Relaxed structures from a DFT study of these cases:
- an O vacancy with added H near the interface of monoclinic HfO2(001) on amorphous SiO2
- an O vacancy near the interface of monoclinic HfO2(001) on amorphous SiO2

They can include metastable forms and reference structures, such as a clean host or a free molecule. Learned potentials proposed many of the starting structures, and made any amorphous part.

A periodic cell (HHf50O177Si39, charge -1), relaxed in r2SCAN:
267
Lattice="11.4649 0 0 0.1224 11.5557 0 0 0 26.6217" pbc="T T T"
O 0.554 4.098 0.048
O 10.508 1.854 0.101
O 2.9 8.663 0.082
O 7.949 8.842 0.099
O 3.466 11.338 0.087
O 1.207 6.745 0.207
O 6.164 4.176 0.303
O 2.797 2.311 0.509
O 9.639 5.309 0.503
O 0.601 9.317 0.51
O 7.471 0.268 0.611
O 5.481 7.024 0.742
Hf 5.7 11.415 0.652
Hf 3.568 6.788 0.912
Hf 10.004 9.024 0.962
Hf 0.795 2.246 1.218
Hf 7.772 4.505 1.239
Hf 9.14 0.799 1.398
Hf 4.733 3.203 1.372
Hf 2.419 10.109 1.548
Hf 0.139 5.596 1.571
O 3.617 4.917 1.742
Hf 6.832 8.01 1.671
O 1.203 0.327 1.774
O 8.32 2.7 1.805
O 5.854 9.748 1.877
O 10.636 7.363 1.993
O 5.478 1.46 2.352
O 10.141 10.702 2.397
O 0.918 3.785 2.541
O 7.756 6.182 2.458
O 3.295 8.361 2.561
O 10.825 1.759 2.74
O 8.623 8.685 2.717
O 6.305 4.035 2.824
O 1.666 6.28 2.829
O 3.855 10.977 2.789
O 3.55 2.869 3.225
O 10.329 5.125 3.222
O 8.149 0.572 3.279
O 1.256 9.75 3.271
O 5.897 7.596 3.491
Hf 0.223 0.015 3.655
Hf 7.15 2.307 3.683
Hf 2.626 4.636 3.694
Hf 9.501 6.984 3.706
Hf 4.842 9.365 3.746
Hf 3.98 1.07 4.027
Hf 1.78 7.944 4.126
Hf 8.676 10.317 4.095
Hf 10.867 3.367 4.154
Hf 6.325 5.704 4.17
O 1.944 0.804 4.411
O 8.861 3.05 4.503
O 4.328 5.406 4.472
O 6.661 10.049 4.451
O 11.231 7.577 4.557
O 5.872 1.33 5.03
O 10.557 10.566 5.045
O 1.319 3.651 5.102
O 8.229 5.942 5.112
O 3.656 8.263 5.157
O 11.158 1.484 5.345
O 6.607 3.794 5.39
O 2.07 6.093 5.416
O 8.954 8.402 5.37
O 4.381 10.739 5.352
O 3.603 2.057 5.909
O 1.37 8.983 5.923
O 8.287 11.312 5.926
O 10.505 4.392 5.961
O 5.963 6.602 6.053
Hf 1.599 1.75 6.294
Hf 10.855 8.634 6.344
Hf 6.286 10.974 6.3
Hf 8.485 4.065 6.351
Hf 3.932 6.369 6.38
Hf 9.911 0.428 6.718
Hf 5.326 2.761 6.723
Hf 3.113 9.667 6.748
Hf 0.782 5.074 6.793
Hf 7.707 7.36 6.789
O 2.147 11.462 7.048
O 8.975 2.248 7.134
O 4.369 4.543 7.139
O 6.715 9.135 7.096
O 11.314 6.863 7.224
O 10.889 10.288 7.646
O 6.216 1.06 7.657
O 1.664 3.361 7.722
O 8.582 5.664 7.765
O 4.01 7.968 7.766
O 4.785 10.534 7.94
O 0.106 1.301 7.965
O 7.025 3.637 8.002
O 2.449 5.932 8.037
O 9.354 8.209 8.03
O 8.829 0.094 8.523
O 2.018 9.319 8.513
O 4.291 2.446 8.558
O 11.169 4.719 8.63
O 6.678 7.05 8.686
Hf 7.915 1.885 8.917
Hf 1.1 11.132 8.898
Hf 3.325 4.223 8.983
Hf 5.672 8.822 8.951
Hf 10.232 6.527 9.072
Hf 4.7 0.609 9.303
Hf 0.168 2.904 9.395
Hf 7.113 5.22 9.443
Hf 9.385 9.844 9.368
Hf 2.5 7.569 9.461
O 2.707 0.278 9.69
O 7.391 9.561 9.724
O 9.641 2.45 9.873
O 5.104 4.907 9.851
O 0.529 7.129 9.901
O 11.265 10.151 10.206
O 6.589 0.857 10.257
O 2.04 3.182 10.331
O 8.979 5.38 10.392
O 4.437 7.746 10.391
O 5.133 10.242 10.52
O 0.471 1.012 10.579
O 7.335 3.304 10.551
O 2.837 5.609 10.622
O 9.69 7.935 10.72
O 4.322 1.605 11.109
O 2.113 8.853 11.11
O 8.969 10.974 11.141
O 11.257 3.866 11.272
O 6.725 6.128 11.514
Hf 2.322 1.235 11.585
Hf 9.216 3.634 11.61
Hf 4.716 5.926 11.625
Hf 7.053 10.487 11.613
Hf 0.11 8.258 11.708
Hf 6.128 2.211 11.82
Hf 3.854 9.481 11.917
Hf 10.754 11.551 11.854
Hf 1.566 4.593 12.05
Hf 8.401 7.049 12.409
O 7.513 8.782 12.369
O 2.998 11.144 12.367
O 5.019 3.873 12.473
O 1.462 6.853 12.518
O 10.983 9.835 12.701
O 9.637 1.672 12.804
O 7.211 0.684 12.88
O 2.573 2.916 12.926
O 3.993 7.718 13.002
O 7.611 3.085 13.072
O 9.355 4.959 13.093
O 5.434 10.551 13.087
O 0.684 0.651 13.195
O 3.288 5.394 13.242
O 10.483 7.09 13.175
Si 4.041 3.185 13.619
Si 2.698 6.878 13.568
O 4.771 1.638 13.685
Si 8.249 1.712 13.668
O 0.474 4.792 13.659
Si 10.59 5.604 13.953
Si 5.01 0.06 14.282
O 1.565 9.787 14.261
O 8.024 6.947 14.355
Si 0.804 11.254 14.501
O 2.216 7.347 15.024
O 10.741 11.004 15.049
O 4.133 3.777 15.077
O 3.906 11.026 15.112
O 8.206 1.653 15.284
O 6.157 0.198 15.391
O 10.404 5.424 15.543
Si 1.538 8.73 15.519
O 8.865 9.124 15.57
O 1.492 0.326 15.775
Si 8.12 7.669 15.791
O 11.439 8.603 15.882
Si 10.283 9.751 15.998
Si 6.905 1.326 16.265
Si 2.874 11.011 16.348
O 6.645 7.822 16.4
O 5.999 2.645 16.501
Si 4.626 3.536 16.609
O 2.399 9.484 16.667
O 8.956 6.89 16.964
Si 10.217 5.891 17.089
O 3.413 2.688 17.258
O 4.83 4.914 17.351
O 10.23 10.29 17.503
O 0.07 6.654 17.608
O 3.363 0.11 17.675
O 7.266 0.693 17.701
O 2.604 6.127 17.871
Si 6.059 8.249 17.858
O 6.294 9.859 17.857
O 4.561 7.646 17.952
O 10 4.684 18.191
Si 3.048 1.564 18.333
Si 4.226 6.021 18.474
O 1.486 1.609 18.701
Si 1.26 6.37 18.68
Si 7.032 11.002 18.713
Si 10.052 10.529 19.08
O 6.887 7.711 19.163
O 8.46 10.606 19.394
O 10.699 0.337 19.468
O 4.017 1.744 19.606
Si 10.747 4.381 19.636
O 0.709 5.138 19.606
H 3.626 5.399 19.739
O 1.365 7.668 19.652
Si 0.352 1.435 19.843
Si 6.17 6.355 19.805
O 11.012 2.818 19.937
O 10.768 9.335 19.91
O 5.949 11.361 19.859
O 7.414 5.365 20.235
O 1.818 10.118 20.448
Si 0.754 8.877 20.481
Si 4.83 0.798 20.635
O 9.851 4.861 20.908
O 1.142 0.992 21.215
O 5.499 6.75 21.314
O 3.664 0.038 21.512
O 5.858 1.705 21.479
Si 8.354 5.009 21.479
Si 2.191 11.243 21.564
O 5.212 4.153 21.948
O 7.773 3.6 22.136
O 0.568 8.474 22.052
Si 6.272 2.998 22.333
Si 5.053 5.699 22.431
O 8.331 6.2 22.621
O 1.744 10.611 23.019
O 3.577 5.833 23.05
Si 0.772 9.335 23.395
O 6.016 5.847 23.747
O 6.081 2.465 23.873
Si 7.413 6.602 23.905
O 10.806 9.822 23.96
O 7.141 8.166 24.226
O 10.141 0.714 24.331
O 11.27 2.998 24.412
O 1.753 4.691 24.359
Si 3.272 5.197 24.509
O 8.301 10.416 24.495
O 3.543 1.449 24.579
O 1.354 8.407 24.59
O 10.75 5.518 24.752
Si 9.829 10.774 24.797
Si 4.834 2.443 24.873
O 4.178 3.907 24.923
Si 0.372 4.375 25.053
Si 11.11 1.626 25.2
O 8.162 6.022 25.239
Si 7.291 9.403 25.269
O 1.142 1.078 25.673
O 3.488 6.245 25.671
Si 9.688 6.218 25.743
O 5.962 10.197 25.7
Si 2.779 1.109 25.968
O 10.147 7.726 25.998
Si 1.399 8.229 26.185
O 5.235 1.841 26.353
O 9.99 10.777 26.42

A periodic cell (HHf50O177Si39, net moment 1 μB), relaxed in r2SCAN:
267
Lattice="11.4649 0 0 0.1224 11.5557 0 0 0 26.6217" pbc="T T T"
O 0.568 4.085 0.048
O 10.506 1.849 0.095
O 2.9 8.653 0.084
O 7.958 8.858 0.129
O 3.468 11.322 0.086
O 1.206 6.731 0.203
O 6.127 4.163 0.289
O 2.786 2.294 0.503
O 0.599 9.306 0.503
O 7.463 0.272 0.598
O 9.673 5.271 0.575
Hf 5.693 11.412 0.666
O 5.489 7.014 0.75
Hf 3.576 6.786 0.926
Hf 10.01 9.019 0.978
Hf 0.789 2.238 1.222
Hf 7.74 4.506 1.223
Hf 9.131 0.801 1.395
Hf 4.715 3.191 1.371
Hf 0.154 5.587 1.589
Hf 2.419 10.102 1.55
O 3.608 4.909 1.737
Hf 6.838 8.003 1.688
O 1.202 0.319 1.774
O 8.307 2.704 1.792
O 5.86 9.743 1.883
O 10.651 7.361 2.004
O 5.473 1.451 2.344
O 10.137 10.7 2.395
O 0.924 3.774 2.545
O 7.76 6.171 2.461
O 3.302 8.356 2.56
O 10.821 1.754 2.738
O 8.631 8.676 2.726
O 6.298 4.034 2.813
O 1.682 6.278 2.835
O 3.857 10.972 2.784
O 3.551 2.863 3.227
O 8.145 0.57 3.273
O 10.359 5.132 3.254
O 1.255 9.742 3.268
O 5.901 7.592 3.499
Hf 0.223 0.01 3.654
Hf 7.151 2.309 3.677
Hf 2.63 4.629 3.701
Hf 9.511 6.978 3.715
Hf 4.844 9.362 3.748
Hf 3.981 1.063 4.027
Hf 1.784 7.941 4.13
Hf 8.678 10.315 4.095
Hf 10.87 3.361 4.159
Hf 6.331 5.696 4.173
O 1.945 0.797 4.411
O 8.862 3.049 4.5
O 4.332 5.403 4.471
O 6.664 10.044 4.452
O 11.239 7.573 4.566
O 5.875 1.328 5.025
O 10.558 10.562 5.045
O 1.323 3.646 5.106
O 8.234 5.937 5.118
O 3.659 8.26 5.157
O 11.161 1.478 5.342
O 6.608 3.792 5.384
O 2.074 6.088 5.422
O 8.959 8.398 5.375
O 4.384 10.736 5.35
O 3.605 2.053 5.907
O 1.374 8.984 5.923
O 8.29 11.312 5.924
O 10.508 4.381 5.972
O 5.968 6.596 6.055
Hf 1.602 1.746 6.292
Hf 8.488 4.063 6.35
Hf 10.86 8.631 6.345
Hf 6.29 10.971 6.297
Hf 3.938 6.365 6.38
Hf 9.915 0.426 6.713
Hf 5.327 2.758 6.718
Hf 3.117 9.664 6.746
Hf 0.784 5.071 6.793
Hf 7.712 7.356 6.789
O 2.151 11.459 7.049
O 8.977 2.244 7.132
O 4.369 4.538 7.137
O 6.721 9.132 7.096
O 11.322 6.862 7.232
O 10.891 10.287 7.647
O 6.22 1.057 7.655
O 1.665 3.359 7.723
O 8.587 5.659 7.774
O 4.013 7.965 7.766
O 4.79 10.531 7.937
O 0.11 1.3 7.961
O 7.025 3.635 7.997
O 2.454 5.928 8.044
O 9.36 8.204 8.033
O 8.833 0.092 8.521
O 2.019 9.312 8.512
O 4.291 2.44 8.552
O 11.171 4.717 8.637
O 6.679 7.045 8.686
Hf 7.919 1.882 8.909
Hf 5.675 8.817 8.944
Hf 1.102 11.126 8.889
Hf 3.327 4.217 8.98
Hf 10.24 6.524 9.07
Hf 4.708 0.605 9.294
Hf 0.173 2.9 9.388
Hf 7.113 5.216 9.438
Hf 9.389 9.842 9.358
Hf 2.501 7.565 9.455
O 2.714 0.264 9.689
O 7.399 9.551 9.722
O 5.103 4.904 9.849
O 9.646 2.448 9.874
O 0.535 7.121 9.915
O 11.268 10.142 10.207
O 6.597 0.85 10.254
O 2.041 3.178 10.329
O 8.977 5.395 10.417
O 4.436 7.741 10.39
O 7.342 3.301 10.545
O 5.141 10.237 10.516
O 0.474 1.006 10.566
O 2.833 5.605 10.634
O 9.697 7.934 10.723
O 4.328 1.609 11.1
O 2.115 8.855 11.111
O 8.973 10.968 11.139
O 11.264 3.868 11.277
O 6.721 6.122 11.504
Hf 2.326 1.227 11.563
Hf 9.224 3.629 11.606
Hf 4.716 5.927 11.618
Hf 7.064 10.468 11.605
Hf 0.119 8.262 11.71
Hf 6.138 2.204 11.804
Hf 10.756 11.547 11.837
Hf 3.857 9.48 11.906
Hf 1.565 4.594 12.05
Hf 8.419 7.029 12.354
O 7.531 8.762 12.362
O 3.021 11.151 12.375
O 5.021 3.865 12.472
O 1.468 6.874 12.551
O 11 9.843 12.711
O 9.641 1.663 12.805
O 7.211 0.675 12.884
O 2.564 2.908 12.908
O 4.008 7.727 13.006
O 7.611 3.079 13.068
O 9.371 4.934 13.105
O 5.456 10.527 13.083
O 0.689 0.659 13.172
O 10.486 7.08 13.173
O 3.299 5.4 13.256
Si 4.033 3.155 13.584
Si 2.718 6.887 13.576
O 4.773 1.622 13.667
Si 8.251 1.707 13.659
O 0.49 4.799 13.68
Si 10.596 5.599 13.955
Si 5.021 0.049 14.255
O 8.037 6.903 14.32
O 1.587 9.801 14.258
Si 0.818 11.267 14.475
O 4.073 3.704 15.065
O 2.277 7.37 15.055
O 3.924 11 15.09
O 10.771 11.004 15.062
O 8.203 1.659 15.283
O 6.141 0.213 15.396
Si 1.573 8.756 15.515
O 8.911 9.094 15.519
O 10.406 5.425 15.559
O 1.516 0.368 15.733
Si 8.143 7.657 15.721
O 11.48 8.592 15.89
Si 10.313 9.733 15.975
Si 6.904 1.337 16.253
O 6.655 7.879 16.298
Si 2.889 11.055 16.314
O 6.009 2.674 16.512
Si 4.64 3.555 16.563
O 2.406 9.536 16.678
O 8.897 6.873 16.956
O 4.864 5.043 17.138
Si 10.159 5.876 17.093
O 3.449 2.841 17.383
O 10.208 10.246 17.489
O 3.404 0.208 17.605
O 7.246 0.697 17.697
O 11.458 6.661 17.658
O 4.514 7.654 17.698
Si 6.016 8.269 17.715
O 6.245 9.858 17.865
O 2.495 5.994 17.959
Si 4.1 6.125 18.098
O 9.944 4.687 18.226
Si 3.048 1.614 18.336
O 1.476 1.618 18.673
Si 1.139 6.361 18.745
Si 7.011 11.012 18.704
O 6.69 7.58 19.015
Si 10.038 10.499 19.059
O 10.698 0.3 19.442
O 8.436 10.567 19.366
H 4.475 5.801 19.468
O 3.981 1.736 19.637
Si 10.693 4.339 19.66
O 0.649 5.119 19.661
O 1.367 7.66 19.667
Si 0.343 1.407 19.816
O 10.976 2.777 19.908
O 10.748 9.303 19.9
O 5.94 11.363 19.862
O 1.804 10.106 20.441
O 7.48 5.66 20.507
Si 0.735 8.877 20.495
Si 4.809 0.789 20.648
Si 6.79 7.139 20.555
O 9.854 4.798 20.973
O 1.14 0.979 21.186
O 5.369 6.893 21.367
O 3.657 0.007 21.517
O 5.824 1.724 21.473
Si 2.179 11.23 21.565
Si 8.417 5.003 21.651
O 5.225 4.22 21.874
O 7.748 3.584 22.127
O 0.552 8.463 22.056
Si 6.228 3.023 22.32
Si 5.041 5.728 22.449
O 8.465 6.102 22.875
O 1.723 10.6 23.011
O 3.568 5.84 23.055
Si 0.757 9.323 23.408
O 6.045 5.823 23.728
O 6.026 2.513 23.855
O 10.791 9.807 23.96
Si 7.427 6.551 24.061
O 10.135 0.703 24.327
O 1.697 4.776 24.345
O 7.153 8.119 24.3
O 11.309 2.971 24.405
Si 3.232 5.214 24.52
O 8.293 10.394 24.492
O 3.519 1.434 24.571
O 1.351 8.394 24.59
O 10.665 5.454 24.78
Si 9.818 10.765 24.802
Si 4.791 2.446 24.874
O 4.11 3.901 24.905
Si 0.35 4.364 25.063
Si 11.114 1.605 25.2
Si 7.293 9.4 25.306
O 8.091 5.972 25.439
O 1.134 1.033 25.672
O 3.501 6.26 25.669
O 5.955 10.185 25.709
Si 9.673 6.178 25.823
Si 2.768 1.085 25.969
O 10.121 7.693 26.016
Si 1.403 8.216 26.19
O 5.215 1.836 26.339
O 9.986 10.769 26.42

A periodic cell (HHf50O177Si39, charge -1), relaxed in r2SCAN:
267
Lattice="11.4649 0 0 0.1224 11.5557 0 0 0 26.6217" pbc="T T T"
O 10.517 1.783 0.118
O 0.507 4.057 0.079
O 2.884 8.629 0.067
O 7.931 8.81 0.114
O 3.474 11.315 0.106
O 1.184 6.712 0.186
O 6.181 4.165 0.333
O 2.801 2.29 0.522
O 9.595 5.291 0.489
O 0.594 9.277 0.505
O 7.475 0.215 0.642
Hf 5.693 11.389 0.717
O 5.461 7.009 0.755
Hf 3.553 6.764 0.935
Hf 9.997 8.988 0.974
Hf 0.797 2.208 1.244
Hf 7.784 4.464 1.287
Hf 9.139 0.759 1.427
Hf 4.749 3.182 1.411
Hf 0.133 5.57 1.589
Hf 2.415 10.069 1.557
Hf 6.827 7.967 1.701
O 1.205 0.286 1.783
O 8.325 2.652 1.832
O 3.622 4.888 1.753
O 5.864 9.71 1.907
O 10.629 7.327 2.003
O 5.482 1.42 2.376
O 10.143 10.659 2.401
O 7.749 6.144 2.49
O 0.923 3.752 2.558
O 3.295 8.324 2.564
O 8.622 8.643 2.74
O 10.83 1.721 2.756
O 1.667 6.248 2.832
O 3.861 10.939 2.798
O 6.305 3.988 2.855
O 3.562 2.839 3.25
O 10.317 5.084 3.217
O 8.159 0.531 3.311
O 1.26 9.709 3.286
O 5.891 7.556 3.514
Hf 7.157 2.266 3.724
Hf 2.625 4.6 3.719
Hf 9.499 6.946 3.735
Hf 0.347 11.533 3.677
Hf 4.841 9.328 3.776
Hf 3.98 1.031 4.055
Hf 8.677 10.273 4.127
Hf 10.871 3.332 4.179
Hf 6.326 5.665 4.207
Hf 1.781 7.905 4.156
O 1.944 0.773 4.415
O 8.867 3.016 4.526
O 4.328 5.372 4.49
O 6.661 10.005 4.475
O 11.235 7.524 4.584
O 5.876 1.289 5.053
O 1.324 3.611 5.115
O 8.235 5.906 5.139
O 10.562 10.527 5.059
O 3.657 8.224 5.18
O 11.157 1.447 5.354
O 6.616 3.757 5.415
O 2.074 6.054 5.439
O 8.963 8.361 5.403
O 4.381 10.695 5.378
O 3.606 2.003 5.934
O 10.511 4.37 5.973
O 1.375 8.927 5.957
O 8.291 11.262 5.956
O 5.969 6.558 6.084
Hf 1.597 1.709 6.317
Hf 6.288 10.926 6.333
Hf 8.49 4.029 6.387
Hf 3.936 6.325 6.416
Hf 10.862 8.586 6.383
Hf 9.915 0.391 6.746
Hf 5.329 2.723 6.753
Hf 0.787 5.034 6.827
Hf 7.713 7.319 6.834
Hf 3.117 9.617 6.794
O 2.13 11.399 7.035
O 8.973 2.206 7.149
O 4.36 4.497 7.147
O 6.721 9.092 7.122
O 11.351 6.842 7.291
O 6.222 1.01 7.682
O 1.664 3.322 7.729
O 10.893 10.242 7.659
O 8.593 5.622 7.8
O 4.024 7.912 7.806
O 0.109 1.269 7.963
O 7.026 3.595 8.022
O 4.79 10.482 7.968
O 2.455 5.884 8.085
O 9.368 8.16 8.08
O 8.857 0.061 8.564
O 4.318 2.417 8.578
O 11.162 4.679 8.64
O 2.044 9.273 8.592
O 6.696 7.022 8.721
Hf 7.918 1.848 8.948
Hf 1.101 11.106 8.909
Hf 3.34 4.184 9.031
Hf 5.682 8.786 8.995
Hf 10.253 6.483 9.13
Hf 4.712 0.569 9.322
Hf 0.179 2.872 9.421
Hf 9.409 9.804 9.409
Hf 7.104 5.178 9.486
Hf 2.52 7.5 9.524
O 2.71 0.293 9.633
O 7.401 9.554 9.732
O 9.645 2.424 9.88
O 5.103 4.898 9.854
O 0.56 7.002 10.04
O 11.283 10.142 10.214
O 6.61 0.806 10.293
O 2.037 3.159 10.327
O 8.982 5.373 10.446
O 4.456 7.724 10.457
O 0.469 0.967 10.567
O 7.349 3.266 10.574
O 5.128 10.186 10.578
O 2.861 5.579 10.701
O 9.739 7.895 10.784
O 4.322 1.565 11.092
O 8.996 10.883 11.213
O 11.251 3.859 11.28
O 2.156 8.642 11.252
O 6.733 6.084 11.517
Hf 2.327 1.192 11.564
Hf 9.217 3.556 11.637
Hf 7.048 10.439 11.643
Hf 4.711 5.9 11.702
Hf 6.113 2.152 11.862
Hf 0.248 8.063 11.882
Hf 10.803 11.434 11.874
Hf 3.907 9.348 12.018
Hf 1.539 4.583 12.149
O 2.92 11.008 12.232
Hf 8.447 6.995 12.311
O 7.439 8.692 12.324
O 5.103 3.875 12.45
O 11.1 9.72 12.726
O 9.619 1.605 12.799
O 7.208 0.593 12.936
O 2.569 2.875 12.858
O 1.637 6.629 12.877
O 0.67 0.868 13.137
O 7.611 3.009 13.1
O 9.282 4.91 13.116
O 4.088 7.51 13.128
O 10.572 6.933 13.175
O 5.374 10.531 13.156
O 3.397 5.118 13.366
O 4.83 1.697 13.581
Si 3.964 3.383 13.567
Si 8.247 1.637 13.688
O 0.375 4.558 13.745
Si 10.549 5.474 13.979
Si 2.899 6.71 14.083
Si 4.964 0.17 14.241
O 8.23 7.05 14.298
O 1.478 10.276 14.383
Si 0.609 0.147 14.568
O 2.076 7.879 14.968
O 3.753 11.329 15.026
O 10.639 11.356 14.996
O 3.906 3.383 15.163
O 8.168 1.611 15.316
O 6.038 0.253 15.44
O 8.84 9.369 15.509
O 10.32 5.395 15.576
Si 1.446 9.187 15.566
Si 8.233 7.844 15.675
O 1.405 0.815 15.829
O 11.369 8.98 15.98
Si 10.2 10.098 15.966
O 6.716 7.933 16.171
Si 6.851 1.349 16.285
Si 2.799 11.435 16.31
Si 3.72 6.412 16.47
O 6.038 2.744 16.561
Si 4.663 3.63 16.557
O 4.88 5.226 16.697
O 2.274 9.951 16.756
O 9.01 7.106 16.924
O 4.373 7.84 17.022
Si 10.189 6.01 17.056
O 3.473 0.554 17.531
O 0.078 6.772 17.489
Si 5.874 8.235 17.497
O 10.089 10.689 17.452
O 7.164 0.672 17.721
O 3.598 3.176 17.687
O 2.578 6.138 17.663
O 6.272 9.757 17.91
O 9.979 4.853 18.215
Si 3.131 1.843 18.452
Si 1.269 6.488 18.537
Si 6.984 10.964 18.719
O 1.55 1.775 18.768
O 6.24 7.345 18.803
H 5.186 5.038 19.139
Si 10.035 10.696 19.056
O 8.438 10.634 19.415
O 10.699 0.476 19.537
O 0.747 5.279 19.512
O 1.45 7.79 19.491
Si 10.775 4.517 19.62
O 10.833 9.444 19.733
O 4.038 1.785 19.774
Si 5.975 6.089 19.767
Si 0.389 1.558 19.885
O 5.891 11.306 19.867
O 11.069 2.963 19.957
O 7.407 5.483 20.222
Si 0.796 8.97 20.368
O 1.853 10.212 20.41
Si 4.86 0.772 20.716
O 9.855 4.981 20.885
O 5.185 6.567 21.131
O 1.178 1.066 21.244
O 5.965 1.631 21.529
Si 8.354 5.087 21.464
O 3.685 0.035 21.602
Si 2.198 11.29 21.586
O 0.576 8.517 21.931
O 5.189 4.062 21.957
O 7.769 3.668 22.099
Si 6.312 2.966 22.359
Si 4.959 5.607 22.407
O 8.318 6.286 22.581
O 1.702 10.612 23.001
O 3.51 5.732 23.065
Si 0.742 9.313 23.34
O 5.996 5.901 23.617
O 6.132 2.468 23.907
Si 7.391 6.639 23.878
O 10.754 9.761 23.884
O 7.088 8.18 24.238
O 10.169 0.652 24.328
O 11.227 2.955 24.439
O 1.743 4.595 24.42
O 8.283 10.397 24.505
O 3.583 1.428 24.603
Si 3.248 5.135 24.556
O 1.322 8.393 24.552
O 10.738 5.483 24.753
Si 9.824 10.716 24.785
Si 4.874 2.42 24.91
O 4.218 3.886 24.936
Si 0.336 4.325 25.086
Si 11.115 1.57 25.217
O 8.146 6.01 25.174
Si 7.269 9.403 25.304
O 1.163 1.052 25.664
O 3.477 6.216 25.677
Si 9.661 6.194 25.73
O 5.944 10.197 25.732
Si 2.795 1.087 25.985
O 10.124 7.699 25.989
Si 1.384 8.198 26.161
O 5.264 1.826 26.388
O 9.998 10.711 26.402
